First-principles data

Mn5ZnGa2 (100) surface (space group I4/mmm), 5.6 Å slab by PBEsol+DMFT → largest lasting moment of a d shell in the paramagnet 3.298 μB, largest instantaneous moment of a d shell 3.494 μB
TaNb3Se8 (space group Imm2) by rev-vdW-DF2 → density of states within about 0.4 eV of the Fermi level 0.716 states/eV per atom, energy of mixing from TaSe2 and NbSe2 in the P63/mmc structure -1.171 meV/atom
Ta3Al2 (space group P4/mbm), (100) surface, 10.4 Å film by r2SCAN+SOC → density of states within about 0.2 eV of the Fermi level 0.648 states/eV per atom
In2Ga2BAs5 (space group I-4m2), C on the B site (C_B), 1 of 5 replaced by PET-MAD-S 1.6 (machine-learned potential) → substitution energy 2.84 eV
SrAgCrTe3 (001) surface (space group P21/m), 9.4 Å slab by PBEsol+U → net moment 0.54 μB per atom
Hf6TiN7 (space group R-3m) by DFT-r2SCAN → density of states within about 0.4 eV of the Fermi level 0.314 states/eV per atom
ordered AgAl0.5Ga0.5Te2 (space group P21) by DFT-r2SCAN → energy of formation -0.34 eV per atom
Rh2AsBi (space group P21/c), neutral As-on-Bi antisite defect (As_Bi), 32-atom supercell, referenced to the pure elements by PET-OMat-S (machine-learned potential) → defect formation energy -0.08 eV